[HSE] RbSnH [P2₁/m, no. 11], on the lattice of KSnH: mean distance to the nearest neighbour = 2.116 Å, mean distance from the Rb site to its 3 nearest neighbours = 2.787 Å